r2SCAN meta-GGA predicts that an YPdGa2Al4(001) slab (No. 123) (terminated by a half layer of Y over Ga) has a tensile surface stress τ averaged over in-plane directions of 0.6 N/m. r2SCAN meta-GGA gives a CuTi2(PO4)3(01-12) slab (No. 167) (terminated by a half layer of Cu over O) a tensile surface stress τ averaged over in-plane directions of 0.7 N/m. r2SCAN meta-GGA predicts that a D03 TaW3(110) slab (terminated by TaW3 over TaW3) has a tensile surface stress τ averaged over in-plane directions of 4.6 N/m. r2SCAN meta-GGA gives a Heusler Au2HfIn(100) slab (terminated by a half layer of Au over HfIn) a tensile surface stress τ averaged over in-plane directions of 1.6 N/m. r2SCAN meta-GGA predicts that the (001) surface of naumannite (Ag2Se) (terminated by Se over Ag) has a tensile surface stress τ averaged over in-plane directions of -0.3 N/m. r2SCAN meta-GGA gives an YSc3O(10-1) slab (No. 14) (terminated by YSc2O over Sc) a tensile surface stress τ averaged over in-plane directions of 1.6 N/m. r2SCAN meta-GGA predicts that a Ba(BF4)3(10-11) slab (No. 176) (terminated by a half layer of F over a half layer of F, F (out of BF), B (out of BF), a half layer of F, B, a half layer of F and 3 F) (remark: The work function lies outside the usual range, so it may be wrong) has a tensile surface stress τ averaged over in-plane directions of 0.2 N/m. r2SCAN meta-GGA gives the (11-20) surface of CdZnSeS (P3m1) (ending in CdZnSeS over CdZnSeS) a tensile surface stress τ averaged over in-plane directions of 0.3 N/m. r²SCAN+rVV10 gives a BaSrAg2P2(0001) slab (No. 164) (terminated by a half layer of Sr over AgP) (remark: The ionisation energy lies outside the usual range, so it may be wrong) a tensile surface stress τ averaged over in-plane directions of 0.1 N/m. r2SCAN meta-GGA predicts that a CaPdSi(001) slab (No. 14) (terminated by Pd over Ca) has a tensile surface stress τ averaged over in-plane directions of 1.5 N/m. r2SCAN meta-GGA gives a Ti3Al4C6(10-11) slab (No. 166) (terminated by C over Ti and Al) a tensile surface stress τ averaged over in-plane directions of 0.2 N/m. r2SCAN meta-GGA predicts that the (010) surface of Y5Mg13Cu5 (Cmcm) (ending in 2 Mg over 2 Mg and 2 Mg) has a tensile surface stress τ averaged over in-plane directions of 0.0 N/m. r2SCAN meta-GGA predicts that a NiCo5S8(100) slab (No. 216) (terminated by a half layer of Ni over 2 S) has a tensile surface stress τ averaged over in-plane directions of -0.3 N/m. r2SCAN meta-GGA gives a Ba2Ta15O32(01-12) slab (No. 148) (terminated by 2 O over O) a tensile surface stress τ averaged over in-plane directions of 1.4 N/m. r2SCAN meta-GGA predicts that a NbFe4Ru(100) slab (No. 216) (terminated by a half layer of Ru over 2 Fe) has a tensile surface stress τ averaged over in-plane directions of 1.5 N/m. r2SCAN meta-GGA predicts that a Ba3Ti2O7(001) slab (No. 139) (terminated by BaO over TiO2) has a tensile surface stress τ averaged over in-plane directions of 1.1 N/m. r2SCAN meta-GGA predicts that a La3Pt4Ga2(010) slab (No. 12) (terminated by La3Pt4Ga2 over La3Pt4Ga2) has a tensile surface stress τ averaged over in-plane directions of 1.3 N/m. r2SCAN meta-GGA gives the (12-1) surface of Ca2TiNbO6 (P21/m) (ending in 4 O over O) a tensile surface stress τ averaged over in-plane directions of 0.6 N/m. r2SCAN meta-GGA predicts that a SrAg2TiS4(010) slab (No. 23) (terminated by 2 S over SrAg2Ti) has a tensile surface stress τ averaged over in-plane directions of 1.0 N/m. r2SCAN meta-GGA gives a ZrHg3(100) slab (No. 221) (terminated by a half layer of Hg over ZrHg) a tensile surface stress τ averaged over in-plane directions of 1.7 N/m. r²SCAN+rVV10 predicts that a BaYAgSe3(130) slab (No. 63) (terminated by Ag over BaSe) has a tensile surface stress τ averaged over in-plane directions of 0.7 N/m. r2SCAN meta-GGA predicts that a Zr3N(100) slab (No. 67) (terminated by Zr3N over Zr3N) has a tensile surface stress τ averaged over in-plane directions of 2.5 N/m. r2SCAN meta-GGA predicts that a BiZr2O2(103) slab (No. 139) (terminated by O over Zr) has a tensile surface stress τ averaged over in-plane directions of 2.0 N/m. r2SCAN meta-GGA predicts that the (101) surface of UCoAs2 (P4/nmm) (ending in As over CoAs) has a tensile surface stress τ averaged over in-plane directions of 1.5 N/m. r2SCAN meta-GGA predicts that a Nb6Zn7(10-11) slab (No. 166) (terminated by a half layer of Zn over 2 Zn) has a tensile surface stress τ averaged over in-plane directions of 1.8 N/m. r²SCAN+rVV10 predicts that an InSe(010) slab (No. 58) (terminated by Se over In) has a tensile surface stress τ averaged over in-plane directions of 0.8 N/m. r2SCAN meta-GGA predicts that a PtSe(101) slab (No. 131) (terminated by Se over 2 Pt) has a tensile surface stress τ averaged over in-plane directions of -0.1 N/m. r2SCAN meta-GGA predicts that the (001) surface of Cu2GaF6 (Pnnm) (ending in Cu over 2 F) has a tensile surface stress τ averaged over in-plane directions of 0.8 N/m. r2SCAN meta-GGA predicts that a Ta2VC2(001) slab (No. 12) (terminated by V over TaC) has a tensile surface stress τ averaged over in-plane directions of 1.2 N/m. r2SCAN meta-GGA predicts that a BaNbS3(11-20) slab (No. 194) (terminated by a half layer of S over BaNbS) has a tensile surface stress τ averaged over in-plane directions of -0.1 N/m. r2SCAN meta-GGA gives a Nb4CoSi(001) slab (No. 124) (terminated by a half layer of CoSi over 4 Nb) a tensile surface stress τ averaged over in-plane directions of 2.0 N/m. r2SCAN meta-GGA predicts that a HoPdGa(101) slab (No. 62) (terminated by HoPd over Ho) has a tensile surface stress τ averaged over in-plane directions of 1.2 N/m.